diffusion of the pair of substitutional Cu and a vacancy on Ni sites along the Σ3 (112)[1-10] symmetric tilt grain boundary in CsCl-type NiAl; r²SCAN (remark: not checked against measurements; may depend on the cell's width); segregation energy relative to the same defect in bulk NiAl (negative = favourable) -0.16 eV